DFT results

| Compound | Case | Theory | Remark | Energy of the doublet relative to the sextet [kJ/mol] | Energy of the quartet relative to the sextet [kJ/mol] |
|---|---|---|---|---|---|
| gaseous Fe(Me-amd)3 | Me-amd: N,N'-dimethylacetamidinato | r²SCAN-D4//PBE0-D3(BJ) | a ground state's spin is unsure | -9.9 | 35.9 |
| gaseous Fe(acac)3 | acac: acetylacetonato | r²SCAN-D4//PBE0-D3(BJ) | a ground state's spin is unsure | 13.4 | 54.9 |